trigonal BeMoO4 (beryllium molybdate) (P3121, no. 152)
functional: r²SCAN
compression modulus: 15 GPa

LuHfTaN4 (P21/c)
functional: r²SCAN
compression modulus: 229 GPa

monoclinic K1 La5 O2 Th2 (C2/m, no. 12)
functional: r2SCAN+rVV10
ρ_calc: 7.19 g cm⁻³
energy relative to competing phases: 202 meV per atom
cohesive energy Ec: 5.12 eV atom⁻¹
density of states at the Fermi energy: 0.79 per eV per atom

trigonal Al1 Ga1 Mo1 (P3212, no. 153)
functional: r2SCAN+rVV10
net magnetization: 0.00 μB per atom

monoclinic Ge11 O24 Pd1 (C2, no. 5), gap: own, wavelength: 589, thickness: 500
functional: r2SCAN with independent particles and r2SCANh's gap, where absorption reaches 1 per μm
remark: by direct transitions alone, 0.12 eV above the indirect gap
photon energy at which the absorption coefficient reaches 1 μm⁻¹: 3.37 eV

tetragonal ordered Mg0.625Zn0.375O (I4/mmm, no. 139)
functional: r²SCAN
atomic volume: 9.5 A^3/atom

orthorhombic Hf1 Mg2 Te4 (Cmmm, no. 65)
functional: r2SCAN+rVV10
compression modulus: 39 GPa

hexagonal B1 Ge3 Nb5 (P63/mcm, no. 193)
functional: r²SCAN
G-modulus: 120 GPa
Young's modulus E: 301 GPa

orthorhombic Ni2 Si3 Y3 (Cmcm, no. 63)
functional: r²SCAN
ρ_calc: 5.33 g cm⁻³
energy relative to competing phases: 4 meV per atom
cohesive energy Ec: 5.31 eV atom⁻¹
density of states at the Fermi energy: 0.31 per eV per atom

monoclinic Cu1 K2 O8 V2 (P21, no. 4)
functional: r2SCAN+U
energy relative to competing phases: 121 meV per atom

HfZrAl2C2N2 (R-3m)
functional: r²SCAN
compression modulus: 213 GPa

orthorhombic Ce5 Cu2 O16 Th2 (Fddd, no. 70)
functional: r2SCAN+U
formation energy per atom: -3.38 eV atom⁻¹